Simulation summary

Y₃PdAl₃Si₂ in P-62m, (10-10) slab, thickness t = 5.9 Å by DFT (LDA) (remark: doubtful: it includes the strain energy of another functional's geometry) → surface energy 1.60 J m-2
Ru3PtPd2Si3 in Pm, neutral Ru vacancy (next to 3 Pd, 2 Pt, 3 Ru and 5 Si), 36-atom cell by HISS → DOS within ~0.4 eV of E_F 0.391 states/eV per atom
Ag₂GeS₂Te in Imm2, (1 0 0) slab, thickness t = 4.1 Å by SG4 (remark: doubtful: it includes the strain energy of another functional's geometry) → surface energy 0.22 J m-2
Ga₄Al₄N₅As₃ in Cm, Ga_As× (next to 4 Ga), relative to the pure elements, supercell of 32 atoms by DFT-PBEsol → defect formation enthalpy ΔH_f 0.86 eV
SiGe in Pnnm by DFT-HSE06 → E_f 0.01 eV/atom
WRh₃ in P6₃/mmc, (10-11) slab, thickness t = 12.7 Å by DFT-HSE06 (remark: doubtful: it includes the strain energy of another functional's geometry) → surface energy 3.13 J m-2
Ti₄In₉Hg in Pm, pair in the far arrangement by DFT-r2SCAN (remark: doubtful: the reference from which the result counts may be unsound) → pair binding energy (negative = bound) 0.012 eV
WMoAl₂ in P4mm, (1 1 0) slab, thickness t = 6.8 Å by DFT-HSE06 → E_vac − E_F 4.57 eV
Ti₂Ni in I4/mcm by DFT-HSE06 → calculated band-gap energy 0.00 eV
Si₂Te, V_Si× (next to 4 Si) in a sheet, periodic cell with 24 atoms by optB86b-vdW (remark: doubtful) → E_vac − E_F 4.58 eV
SrRuAlO₆ in P312, V_O×, periodic cell with 27 atoms by DFT-HSE06 → calculated largest E_g near the Fermi energy 0.599 eV, calculated occupied-unoccupied gap 0.599 eV, cell spin magnetic moment 5 Bohr magnetons, maximum local spin moment 1.145 Bohr magnetons
Ti5Nb in Amm2 by BEEF-vdW → DOS within ~0.2 eV of E_F 1.354 states/eV per atom